gallium mononitride, Li-for-Ga substitution neighboring an In-for-Ga substitution, charge -2, Cs symmetry, local vibrational mode: the 7th highest of 9, in a phonon gap by r2SCAN => fraction of the mode's kinetic energy localized on the defect's Li atom 0.34, mode kinetic energy fraction on N at 2.03 Å from the defect Li atom (higher value of 2 such neighbors) 0.23, mode kinetic energy fraction on N at 2.03 Å from the defect Li atom (lower value of 2 such neighbors) 0.07, mode KE fraction on one nearby Ga 0.06, squared amplitude of the normalised mass-weighted eigenvector on one N atom at a distance of 1.99 Å from the defect Li 0.03, angle between the c axis and the displacement of the defect Li atom 83 °